{"formula": "AlGa4NPAs3", "sg": "Cm, #8", "xc": "GW (G0W0@HSE06)", "theoretical band gap E_g [eV]": 1.27}
{"formula": "MgZn2In2Se6", "sg": "P1, #1", "case": "(100)-plane biaxial strain: -1%", "xc": "r²SCAN", "remark": "without LO-TO splitting", "maximum zone-center phonon frequency (no LO-TO splitting) [cm-1]": 316}
{"formula": "Al2Se2S", "sg": "Cm, #8", "xc": "GW (G0W0@r2SCAN)", "theoretical band gap E_g [eV]": 3.49}
{"formula": "MgZn2S3", "sg": "P3m1, #156", "xc": "r²SCAN", "frequency of the lowest Γ-point optical mode (negative values denote imaginary frequencies) [cm-1]": 40.23}
{"formula": "ZrOsSi", "sg": "P-62m, #189", "xc": "SevenNet-l3i5 (machine-learned potential)", "bulk elastic modulus [GPa]": 207}
{"formula": "MgZn2SSeTe", "sg": "P1, #1", "xc": "PBEsol", "bulk elastic modulus [GPa]": 56}
{"formula": "KTlSe2", "sg": "I4/mcm, #140", "xc": "r²SCAN", "mean atomic volume [Å³/atom]": 29.6}
{"formula": "ReAlSn", "sg": "I4mm, #107", "xc": "PBEsol", "mass density [g cm⁻³]": 11.33, "mean nearest-neighbour (NN) spacing [Å]": 2.709, "cell length a [Å]": 3.362, "c [Å]": 8.613, "average distance from the Sn site to its 10 nearest neighbors [Å]": 2.815}
{"formula": "Nb4Ir4Ga2BiSb", "sg": "I-4, #82", "xc": "mBEEF", "formation energy from the elements [eV/atom]": -0.61}
{"formula": "GeSn2C3", "sg": "P3m1", "xc": "MACE-MPA-0 (machine-learned potential)", "remark": "without LO-TO splitting", "maximum zone-center phonon frequency (no LO-TO splitting) [cm-1]": 609}
{"formula": "ordered ZnS0.75Te0.25", "sg": "R3m, #160", "case": "-4.5% [0001] uniaxial strain", "xc": "PBE0", "theoretical direct band gap [eV]": 2.089, "elastic strain energy [meV/atom]": 15.34, "uniaxial stress (tension positive) [GPa]": -4.873}
{"formula": "SnSi6C", "sg": "Pm", "xc": "r²SCAN", "min. Sn–1NN distance [Å]": 2.541, "largest Sn–ligand distance in the first coordination shell [Å]": 2.616}
{"formula": "CoZnSn2O6", "sg": "R3", "xc": "r2SCAN+rVV10", "formation energy from the elements [eV/atom]": -1.68}
{"formula": "ordered PbS0.75Se0.25", "sg": "R3m, #160", "xc": "PBEsol", "remark": "without LO-TO splitting", "maximum zone-center phonon frequency (no LO-TO splitting) [cm-1]": 239}
{"formula": "Ti4In3", "sg": "P6/mmm, #191", "xc": "HSE06", "formation energy from the elements [eV/atom]": -0.03}
{"formula": "YCo2P2", "sg": "I4/mmm, #139", "case": "(100) plane strained biaxially by -2.4%, remaining dimensions unchanged", "xc": "SevenNet-l3i5 (machine-learned potential)", "frequency of the lowest Γ-point optical mode (negative values denote imaginary frequencies) [cm-1]": 168.6}
{"formula": "Pb6SeSTe4", "sg": "C2/m, #12", "xc": "r²SCAN", "highest zone-center phonon frequency of the computed cell [cm-1]": 164.4, "E_mix (ref. Pb3SeTe2 and Pb3STe2, both P-3m1) [meV/atom]": 0.940}
{"formula": "LuO2", "sg": "C2/m, #12", "xc": "MACE-MPA-0 (machine-learned potential)", "mean atomic volume [Å³/atom]": 12.2}
{"formula": "Ca2AlGaSb2O10", "sg": "C2, #5", "xc": "LDA", "electron effective mass [m_0]": 0.38}
{"formula": "Pd5InGe", "sg": "P4/mmm, #123", "xc": "MACE-MPA-0 (machine-learned potential)", "remark": "without LO-TO splitting", "maximum zone-center phonon frequency (no LO-TO splitting) [cm-1]": 222}
{"formula": "Pd3PtGe4", "sg": "Pm, #6", "xc": "PET-MAD-S 1.6 (machine-learned potential)", "transverse wave speed c_T in a polycrystalline solid [km/s]": 2.221, "elastic Debye temperature θ_D [K]": 292.3}
{"formula": "lutetium orthoniobate", "sg": "C2/m, #12", "xc": "r2SCAN+D3(BJ)", "mean high-frequency relative permittivity": 4.055, "isotropically averaged refractive index n(λ → ∞)": 2.014}
{"formula": "TiCo5S6", "sg": "P-31m", "xc": "HSE06", "electronic density of states near the Fermi level (within about 0.4 eV) [states/eV per atom]": 0.525, "highest zone-center phonon frequency of the computed cell [cm-1]": 403.3}
{"formula": "HgZn3S3Te", "sg": "R3m, #160", "case": "+1.6% [1-100] uniaxial strain", "xc": "r2SCANh+SOC", "elastic strain energy [meV/atom]": 1.208, "uniaxial stress (tension positive) [GPa]": 1.153}